With phonons alone in r²SCAN, at 300 K, we obtain for OZr2 (space group #164) an electron mean free path λ at 300 K (r2SCAN, with any SOC correction) of 7.3 nm and a phonon-limited electrical resistivity at 300 K of 23.88 micro-ohm cm.
Calculations on C49 titanium disilicide (space group #63) with phonons alone in r²SCAN, at 300 K yield an electron mean free path λ at 300 K (r2SCAN, with any SOC correction) of 14.2 nm and an intrinsic (phonon-limited) resistivity ρe-ph at T = 300 K (r²SCAN plus SOC correction, if any) of 17.04 micro-ohm cm.
With phonons alone in r²SCAN, at 300 K, we obtain for Pd6YZr (space group #123) an electron mean free path λ at 300 K (r2SCAN, with any SOC correction) of 41.1 nm and a phonon-limited electrical resistivity at 300 K of 6.19 micro-ohm cm.
Calculations on CGaHf2 (space group #194) with the Boltzmann equation for a metal (on r²SCAN's electron-phonon coupling, with PBEsol's spin-orbit correction) yield an electron mean free path λ at 300 K (r2SCAN, with any SOC correction) of 9.9 nm, a phonon-limited electrical resistivity at 300 K of 19.63 micro-ohm cm, a r2SCAN resistivity of a square wire of width 8 nm at 300 K, including any spin-orbit correction of 25.0 micro-ohm cm, a r2SCAN Drude scattering time τ of electrons at 300 K, including any SOC correction of 14.2 fs, a ρ_max/ρ_min over directions (r2SCAN, SOC-corrected where applicable) of 6.03 and a ρph(300 K) along the best-conducting direction (r2SCAN, SOC-corrected where applicable) of 14.17 micro-ohm cm.
Calculations on Pd3Se2 (space group #155) with phonons alone in r²SCAN, at 300 K yield an electron mean free path λ at 300 K (r2SCAN, with any SOC correction) of 9.1 nm and an intrinsic (phonon-limited) resistivity ρe-ph at T = 300 K (r²SCAN plus SOC correction, if any) of 25.88 micro-ohm cm.
Calculations on In5S8Zn (space group #216) with phonons alone in r²SCAN, at 300 K yield an electron mean free path λ at 300 K (r2SCAN, with any SOC correction) of 5.2 nm and an intrinsic (phonon-limited) resistivity ρe-ph at T = 300 K (r²SCAN plus SOC correction, if any) of 72.28 micro-ohm cm.
With the Boltzmann equation for a metal (on r²SCAN's electron-phonon coupling, with PBEsol's spin-orbit correction), we obtain for rock-salt hafnium mononitride (space group #225) an electron mean free path λ at 300 K (r2SCAN, with any SOC correction) of 4.3 nm, a phonon-limited electrical resistivity at 300 K of 16.33 micro-ohm cm, a r2SCAN resistivity of a square wire of width 8 nm at 300 K, including any spin-orbit correction of 22.7 micro-ohm cm, a r2SCAN Drude scattering time τ of electrons at 300 K, including any SOC correction of 3.6 fs, a ρ_max/ρ_min over directions (r2SCAN, SOC-corrected where applicable) of 1.00 and a ρph(300 K) along the best-conducting direction (r2SCAN, SOC-corrected where applicable) of 16.33 micro-ohm cm. In experiments on it, the resistivity is 33 μΩ cm (rock-salt, bulk, approximate).
With phonons alone in r²SCAN, at 300 K, we obtain for WC-type molybdenum monocarbide an electron mean free path λ at 300 K (r2SCAN, with any SOC correction) of 22.5 nm and an intrinsic (phonon-limited) resistivity ρe-ph at T = 300 K (r²SCAN plus SOC correction, if any) of 8.43 micro-ohm cm.
With the Boltzmann equation for a metal (on r²SCAN's electron-phonon coupling, with PBEsol's spin-orbit correction), we obtain for B2Ta3 (space group #127) an electron mean free path λ at 300 K (r2SCAN, with any SOC correction) of 16.9 nm, a phonon-limited electrical resistivity at 300 K of 9.81 micro-ohm cm, a r2SCAN resistivity of a square wire of width 8 nm at 300 K, including any spin-orbit correction of 20.5 micro-ohm cm, a r2SCAN Drude scattering time τ of electrons at 300 K, including any SOC correction of 23.8 fs, a ρ_max/ρ_min over directions (r2SCAN, SOC-corrected where applicable) of 1.77 and a ρph(300 K) along the best-conducting direction (r2SCAN, SOC-corrected where applicable) of 6.98 micro-ohm cm.
With the Boltzmann equation for a metal (on r²SCAN's electron-phonon coupling, with PBEsol's spin-orbit correction), we obtain for S5Sc5Te (space group #12) an electron mean free path λ at 300 K (r2SCAN, with any SOC correction) of 3.8 nm, an intrinsic (phonon-limited) resistivity ρe-ph at T = 300 K (r²SCAN plus SOC correction, if any) of 52.20 micro-ohm cm, a r2SCAN resistivity of a square wire of width 8 nm at 300 K, including any spin-orbit correction of 55.3 micro-ohm cm, a r2SCAN Drude scattering time τ of electrons at 300 K, including any SOC correction of 7.3 fs, a ρ_max/ρ_min over directions (r2SCAN, SOC-corrected where applicable) of 1.48 and a ρph(300 K) along the best-conducting direction (r2SCAN, SOC-corrected where applicable) of 43.19 micro-ohm cm.
With the Boltzmann equation for a metal (on r²SCAN's electron-phonon coupling, with PBEsol's spin-orbit correction), we obtain for Ge4HfZr (space group #38) an electron mean free path λ at 300 K (r2SCAN, with any SOC correction) of 9.4 nm, a phonon-limited electrical resistivity at 300 K of 29.54 micro-ohm cm, a r2SCAN resistivity of a square wire of width 8 nm at 300 K, including any spin-orbit correction of 43.3 micro-ohm cm, a r2SCAN Drude scattering time τ of electrons at 300 K, including any SOC correction of 13.3 fs, a ρ_max/ρ_min over directions (r2SCAN, SOC-corrected where applicable) of 3.55 and a ρph(300 K) along the best-conducting direction (r2SCAN, SOC-corrected where applicable) of 22.16 micro-ohm cm.
With phonons alone in r²SCAN, at 300 K, we obtain for NTi3Zn (space group #63) an electron mean free path λ at 300 K (r2SCAN, with any SOC correction) of 3.4 nm and an intrinsic (phonon-limited) resistivity ρe-ph at T = 300 K (r²SCAN plus SOC correction, if any) of 44.04 micro-ohm cm.
Calculations on Nb4ReTa4 (space group #139) with the Boltzmann equation for a metal (on r²SCAN's electron-phonon coupling, with PBEsol's spin-orbit correction) yield an electron mean free path λ at 300 K (r2SCAN, with any SOC correction) of 3.2 nm, an intrinsic (phonon-limited) resistivity ρe-ph at T = 300 K (r²SCAN plus SOC correction, if any) of 28.09 micro-ohm cm, a r2SCAN resistivity of a square wire of width 8 nm at 300 K, including any spin-orbit correction of 20.5 micro-ohm cm, a r2SCAN Drude scattering time τ of electrons at 300 K, including any SOC correction of 5.7 fs, a ratio of the largest to the smallest principal resistivity of 2.77 and a phonon-limited resistivity along the most conductive direction at 300 K of 16.13 micro-ohm cm.
Calculations on Pt7Sb (space group #225) with the Boltzmann equation for a metal (on r²SCAN's electron-phonon coupling, with PBEsol's spin-orbit correction) yield an electron mean free path λ at 300 K (r2SCAN, with any SOC correction) of 2.6 nm, an intrinsic (phonon-limited) resistivity ρe-ph at T = 300 K (r²SCAN plus SOC correction, if any) of 70.98 micro-ohm cm, a r2SCAN resistivity of a square wire of width 8 nm at 300 K, including any spin-orbit correction of 83.4 micro-ohm cm, a r2SCAN Drude scattering time τ of electrons at 300 K, including any SOC correction of 6.9 fs, a ρ_max/ρ_min over directions (r2SCAN, SOC-corrected where applicable) of 1.00 and a ρph(300 K) along the best-conducting direction (r2SCAN, SOC-corrected where applicable) of 70.98 micro-ohm cm.
Calculations on InN3Ti4 (space group #194) with phonons alone in r²SCAN, at 300 K yield an electron mean free path λ at 300 K (r2SCAN, with any SOC correction) of 8.2 nm and an intrinsic (phonon-limited) resistivity ρe-ph at T = 300 K (r²SCAN plus SOC correction, if any) of 64.51 micro-ohm cm.
Calculations on AlSi3W2 (space group #99) with the Boltzmann equation for a metal (on r²SCAN's electron-phonon coupling, with PBEsol's spin-orbit correction) yield an electron mean free path λ at 300 K (r2SCAN, with any SOC correction) of 8.2 nm, an intrinsic (phonon-limited) resistivity ρe-ph at T = 300 K (r²SCAN plus SOC correction, if any) of 23.87 micro-ohm cm, a r2SCAN resistivity of a square wire of width 8 nm at 300 K, including any spin-orbit correction of 37.5 micro-ohm cm, a r2SCAN Drude scattering time τ of electrons at 300 K, including any SOC correction of 15.9 fs, a ratio of the largest to the smallest principal resistivity of 2.62 and a phonon-limited resistivity along the most conductive direction at 300 K of 18.95 micro-ohm cm.